| Compound | Symmetry | Case | Method | Remark | Result |
|---|---|---|---|---|---|
| 211 MAX phase Zr2CAl | - | at the lattice parameters of Zr2CSn | DFT (r2SCAN) | - | average distance from each atom to its closest neighbor 2.514 Å; average Al-site bond length (12 nearest neighbors) 3.236 Å |
| Pd2BaCTe | P4mm, no. 99 | at the lattice parameters of BaPd2CSe | DFT (PBEsol) | - | average distance from each atom to its closest neighbor 2.468 Å; average Te-site bond length (5 nearest neighbors) 2.768 Å |
| ScPb2AsO6 | P4/mmm | on the lattice of LuPb2AsO6 | DFT (PBEsol) | - | average distance from each atom to its closest neighbor 2.117 Å; average Sc-site bond length (6 nearest neighbors) 2.098 Å |
| Rb4NCl | C2/m, no. 12 | (001)-plane biaxial strain: -3.6%, cell clamped out of plane | DFT (PBEsol) | - | average distance from each atom to its closest neighbor 2.865 Å; minimum first-shell distance around N 2.760 Å; distance from nitrogen to the furthest atom in its first coordination sphere 2.860 Å |
| ZnAgMn6N2 | P4/mmm, no. 123 | [100] axis strained by +2.4%, remaining dimensions unchanged | DFT (PBEsol) | - | average distance from each atom to its closest neighbor 2.054 Å; minimum first-shell distance around Mn 1.888 Å; distance from manganese to the furthest atom in its first coordination sphere 1.946 Å |
| Hf4N3 | I4/mmm, no. 139 | (001)-plane biaxial strain: +1%, cell clamped out of plane | DFT (r2SCAN) | - | average distance from each atom to its closest neighbor 2.232 Å; minimum first-shell distance around Hf 2.180 Å; distance from hafnium to the furthest atom in its first coordination sphere 2.282 Å |
| rock-salt zinc oxide | - | (001)-plane biaxial strain: +1.6%, cell clamped out of plane | DFT (PBEsol) | - | average distance from each atom to its closest neighbor 2.137 Å; minimum first-shell distance around O 2.137 Å; distance from oxygen to the furthest atom in its first coordination sphere 2.171 Å |
| Al2InSb3 | I-4m2, no. 119 | at the lattice parameters of GaAl2Sb3 | DFT (r2SCAN) | - | average distance from each atom to its closest neighbor 2.650 Å; average In-site bond length (4 nearest neighbors) 2.752 Å |
| K2SiO3 | C2/c | on the lattice of K2CO3 | DFT (PBE) | - | average distance from each atom to its closest neighbor 1.917 Å; average Si-site bond length (3 nearest neighbors) 1.564 Å |
| TiGeSi | F222, no. 22 | (001)-plane biaxial strain: +1%, cell clamped out of plane | DFT (PBEsol) | - | average distance from each atom to its closest neighbor 2.579 Å; minimum first-shell distance around Si 2.577 Å; distance from silicon to the furthest atom in its first coordination sphere 2.841 Å |
| cubic cesium germanium triiodide | Pm-3m, no. 221 | at the lattice parameters of RbGeI3 | DFT (PBEsol) | - | average distance from each atom to its closest neighbor 3.144 Å; average Cs-site bond length (12 nearest neighbors) 4.106 Å |
| SrRuO3 | Imma | +4.5% shear strain between [010] and [100] | DFT (PBEsol) | - | average distance from each atom to its closest neighbor 2.075 Å; minimum first-shell distance around Sr 2.465 Å; distance from strontium to the furthest atom in its first coordination sphere 2.699 Å |
| Li4Mg2SiGeO8 | Pm | on the lattice of Li4Cd2SiGeO8 | DFT (PBEsol) | - | average distance from each atom to its closest neighbor 1.826 Å; average Mg-site bond length (4 nearest neighbors) 2.027 Å |
| AuO2 | Cmcm | - | PBE+D3(BJ) | doubtful | average distance from each atom to its closest neighbor 1.985 Å; a-axis lattice constant 3.042 Å; b 10.73 Å; c-axis lattice parameter 5.118 Å |
| CuAuBi2S4 | Pm, no. 6 | (001)-plane biaxial strain: +1.5%, cell clamped out of plane | DFT (PBEsol) | - | average distance from each atom to its closest neighbor 2.477 Å; minimum first-shell distance around Bi 2.753 Å; distance from bismuth to the furthest atom in its first coordination sphere 3.445 Å |
| Ga5P3As2 | Imm2, no. 44 | at the lattice parameters of In5P3As2 | DFT (PBEsol) | - | average distance from each atom to its closest neighbor 2.548 Å; average Ga-site bond length (4 nearest neighbors) 2.581 Å |
| Mg3Zn2CdS3Se3 | P31m | +2.4% uniaxial strain along [0001], other dimensions held | DFT (PBEsol) | - | average distance from each atom to its closest neighbor 2.428 Å; minimum first-shell distance around Se 2.453 Å; distance from selenium to the furthest atom in its first coordination sphere 2.637 Å |
| CrTaC2 | R-3m, no. 166 | at the lattice parameters of TaWC2 | DFT (PBEsol) | - | average distance from each atom to its closest neighbor 2.177 Å; average Cr-site bond length (6 nearest neighbors) 2.158 Å |
| indium nitride | - | [0001] axis strained by +2.4%, remaining dimensions unchanged | DFT (PBEsol) | - | average distance from each atom to its closest neighbor 2.168 Å; minimum first-shell distance around In 2.168 Å; distance from indium to the furthest atom in its first coordination sphere 2.186 Å |
| Ti2NbHfO8 | Pmmm, no. 47 | (001)-plane biaxial strain: +2%, cell clamped out of plane | DFT (r2SCAN) | - | average distance from each atom to its closest neighbor 2.018 Å; minimum first-shell distance around O 1.981 Å; distance from oxygen to the furthest atom in its first coordination sphere 2.121 Å |
| CrWS2Se2 | P3m1, no. 156 | strained +1.12% in shear between [11-20] and [0001] | rev-vdW-DF2 | - | average distance from each atom to its closest neighbor 2.402 Å; minimum first-shell distance around S 2.314 Å; distance from sulfur to the furthest atom in its first coordination sphere 2.412 Å |
| InGaPSb | Pm | on the lattice of InGaAsSb | DFT (PBEsol) | - | average distance from each atom to its closest neighbor 2.555 Å; average P-site bond length (4 nearest neighbors) 2.558 Å |
| NiFeB | Fmmm, no. 69 | (010)-plane biaxial strain: -3%, cell clamped out of plane | DFT (PBE) | - | average distance from each atom to its closest neighbor 2.093 Å; minimum first-shell distance around Ni 2.120 Å; distance from nickel to the furthest atom in its first coordination sphere 2.637 Å |
| bismuth sulfobromide | Pnma, no. 62 | at the lattice parameters of BiSCl | PBE+D3(BJ) | - | average distance from each atom to its closest neighbor 2.778 Å; average Br-site bond length (2 nearest neighbors) 3.062 Å |
| WMoAl10 | P312 | +2% uniaxial strain along [11-20], other dimensions held | DFT (PBEsol) | - | average distance from each atom to its closest neighbor 2.744 Å; minimum first-shell distance around Mo 2.739 Å; distance from molybdenum to the furthest atom in its first coordination sphere 2.861 Å |
| Zn5Cd3S8 | P3m1, no. 156 | [1-100] axis strained by +3%, remaining dimensions unchanged | DFT (r2SCAN) | - | average distance from each atom to its closest neighbor 2.403 Å; minimum first-shell distance around Zn 2.341 Å; distance from zinc to the furthest atom in its first coordination sphere 2.426 Å |
| ceria (cerium dioxide) | Fm-3m, no. 225 | strained +1.5% in shear between [110] and [001] | DFT (PBE) | - | average distance from each atom to its closest neighbor 2.350 Å; minimum first-shell distance around Ce 2.350 Å; distance from cerium to the furthest atom in its first coordination sphere 2.382 Å |
| Sr2SiCO6 | R32, no. 155 | (0001)-plane biaxial strain: +3%, cell clamped out of plane | DFT (PBE) | - | average distance from each atom to its closest neighbor 1.668 Å; minimum first-shell distance around Sr 2.554 Å; distance from strontium to the furthest atom in its first coordination sphere 2.684 Å |
| TcWO6 | P4/mmm, no. 123 | at the lattice parameters of ReTcO6 | DFT (PBEsol) | - | average distance from each atom to its closest neighbor 1.858 Å; average W-site bond length (6 nearest neighbors) 1.888 Å |
| PdNi2TaTi2Ge3 | Amm2, no. 38 | (001)-plane biaxial strain: +1.5%, cell clamped out of plane | DFT (PBEsol) | - | average distance from each atom to its closest neighbor 2.477 Å; minimum first-shell distance around Ta 2.589 Å; distance from tantalum to the furthest atom in its first coordination sphere 3.298 Å |
| Ga2NP | P3m1, no. 156 | at the lattice parameters of Ga2NAs | DFT (PBE) | - | average distance from each atom to its closest neighbor 2.135 Å; average P-site bond length (4 nearest neighbors) 2.362 Å |
| NiCoSi2As2 | R3m, no. 160 | strained +2.4% in shear between [1-100] and [11-20] | DFT (PBE) | - | average distance from each atom to its closest neighbor 2.385 Å; minimum first-shell distance around Si 2.336 Å; distance from silicon to the furthest atom in its first coordination sphere 2.917 Å |